DFT results

HfZr2S6, sheet, +3% uniaxial strain in its plane, at right angles to a shortest lattice vector / DFT (PBE) / valence band maximum below the vacuum level 6.32 eV
ZrGeSi2O8 [P3] / r2SCAN meta-GGA (remark: doubtful) / direction-averaged hole mass mh (harmonic mean) 2.575 m_e
ordered SnS1.5Se0.5 [No. 8], biaxial ε∥ = +1.2%, (100) plane / PBE+D3(BJ) / a-axis length 24.17 Å / b-axis length 3.756 Å / c-axis length 6.497 Å / crystal density 4.822 g cm⁻³ / mean nearest-neighbour (NN) spacing 2.618 Å / minimum first-shell coordination distance d_min of Sn 2.588 Å
HfGeSi4N8 [No. 6], biaxial ε∥ = -2.4%, (001) plane / DFT (PBEsol) / a-axis length 7.615 Å / b-axis length 2.943 Å / c-axis length 7.845 Å / crystal density 4.986 g cm⁻³ / mean nearest-neighbour (NN) spacing 1.750 Å / minimum first-shell coordination distance d_min of Hf 1.942 Å
KScO2 [R-3m], +1.6% biaxial strain in the (0001) plane / GW (G0W0 from PBE) / calculated smallest direct gap 5.954 eV
Fe5Rh4Ir [P4/m] / DFT (PBE) / ΔEf -0.05 eV atom⁻¹
ordered Hf0.5Ti0.5N [No. 5], biaxial ε∥ = -1.2%, (001) plane / DFT (PBEsol) / a-axis length 5.292 Å / b-axis length 9.166 Å / c-axis length 5.391 Å / crystal density 10.26 g cm⁻³ / mean nearest-neighbour (NN) spacing 2.141 Å / minimum first-shell coordination distance d_min of Hf 2.167 Å
NiCo3GeSi3 [No. 6], cell parameters taken from Pt3NiGeSi3 / DFT (PBEsol) / density of states N(E) averaged over approximately EF ± 0.2 eV 0.605 states/eV per atom
MoVZrSi6 [No. 3] / r2SCAN meta-GGA / density of states N(E) averaged over approximately EF ± 0.2 eV 0.339 states/eV per atom
Li3Al [I4/mmm] / revTPSS / density of states N(E) averaged over approximately EF ± 0.2 eV 0.392 states/eV per atom / average Fermi velocity 6.637 10⁵ m/s
ordered VS0.5Se1.5 [No. 156], cell parameters taken from Nb2SSe3 / DFT-LDA / magnetic moment 0.23 μB per atom
Zn5Cd2S6Se [No. 160] / SevenNet-l3i5 (machine-learned potential) / G_VRH 22.06 GPa / VRH-averaged elastic modulus E 59.20 GPa / second-order elastic constant C11 94.59 GPa / second-order elastic constant C12 45.01 GPa / second-order elastic constant C13 41.39 GPa / second-order elastic constant C33 116.9 GPa
WHf2 [No. 69], cell parameters taken from Nb2W / DFT-LDA / density of states N(E) averaged over approximately EF ± 0.2 eV 1.250 states/eV per atom / average Fermi velocity 4.155 10⁵ m/s
scandium orthoaluminate [No. 194] / DFT-LDA / second-order elastic constant C13 157.8 GPa / second-order elastic constant C33 327.9 GPa / second-order elastic constant C44 142.6 GPa / νH 0.286 / longitudinal wave velocity of the polycrystalline aggregate 9.597 km/s / transverse sound velocity vt of the polycrystalline aggregate 5.253 km/s; vs measured: ScAlO3 (Pnma): longitudinal speed of sound 9.25 km/s (polycrystal, bulk density 4.15 g/cm3); ScAlO3 (perovskite, Pnma): transverse speed of sound 5.72 km/s (isotropic aggregate value)
LiPt [Pm-3m] / AM05 / second-order elastic constant C44 76.70 GPa / νH 0.303 / longitudinal wave velocity of the polycrystalline aggregate 3.800 km/s / transverse sound velocity vt of the polycrystalline aggregate 2.019 km/s / θD from elastic constants 291.4 K
GaCu2Ag [No. 123], biaxial ε∥ = +1%, (001) plane / r2SCAN meta-GGA / a-axis length 2.986 Å / c-axis length 6.189 Å / crystal density 9.165 g cm⁻³ / mean nearest-neighbour (NN) spacing 2.576 Å / minimum first-shell coordination distance d_min of Ga 2.531 Å / longest Ga bond length in the first coordination shell 2.531 Å
OsPSb [No. 31] / PET-MAD-S 1.6 (machine-learned potential) / G_VRH 117.4 GPa / VRH-averaged elastic modulus E 278.7 GPa / νH 0.187 / longitudinal wave velocity of the polycrystalline aggregate 5.415 km/s / transverse sound velocity vt of the polycrystalline aggregate 3.360 km/s / θD from elastic constants 418.8 K
strontium monosulfide [No. 225], cell parameters taken from SrSe / DFT (PBE) (remark: without LO-TO splitting) / ω_max(Γ) 127 cm-1; vs measured: unstrained SrS (NaCl type, Fm-3m): zone-centre TO phonon 194 cm⁻¹
SnGeGaSb3Te8 [No. 6], -2.4% strain applied along the [010] axis / DFT-LDA / volume 28.5 Å³/atom
Co5IrMoTa [No. 38], (001) plane strained biaxially by +3%, remaining dimensions unchanged / r2SCAN meta-GGA (remark: doubtful) / magnetic moment 0.51 μB per atom
ZrSnSr2O6 [No. 123] / DFT (PBEsol) / volume 13.8 Å³/atom
monoclinic GaInO3 [No. 12], (001) plane strained biaxially by +1.6%, remaining dimensions unchanged / DFT (PBEsol) / calculated band gap 1.34 eV; vs measured: unstrained GaInO3 (β-Ga2O3 type, C2/m): band gap 3.3 eV (approximate)
AlIn4GaTe3Se3, sheet, +0.75% biaxial strain in its plane / DFT (PBEsol) / electron effective mass 0.14 m_e
SnGeSb4Te8 [No. 166] / rVV10 / calculated band gap 0.19 eV